First-principles data

AlB2-type TiB2 in P6/mmm, #191
functional: r2SCAN+rVV10
cohesive energy E_coh: 6.97 eV atom⁻¹
measured: cohesive energy = 1860 kJ/mol